Simulation summary

LAK on r²SCAN geometries gives an O atom (bonded to 2 Ga and 1 Zn at 1.88 to 1.98 Å) in amorphous InGaZnO4 of low density (5.24 g/cm³) (defect-free, quenched sample 2) (remark: such values missed their lab check; a learned potential made the glass) a ¹⁷O QCC (C_Q) of 4.93 MHz.